Calculated properties

Compound & Case & Method & Remark & N–H separation at charge state 0 [Å] & Harmonic-approximation N-H stretch wavenumber ν̃ at q = 0 [cm-1] & N-H stretching-mode wavenumber including anharmonicity, charge state 0 [cm-1] & N-D stretch frequency in the harmonic approximation, charge state 0 [cm-1] & Anharmonic N-D LVM wavenumber, q = 0 [cm-1] \\
\hline
V_Ga(H)_3 defect near the interface of an Al2SiO5 overlayer on GaN(0001) & 3.5 Å inside GaN from interface 1, Al2SiO5/GaN on the (0001) Ga face & r2SCAN meta-GGA & one site in one model; this method missed its lab check & 1.022 & 3377 & 3203 & 2468 & 2375 \\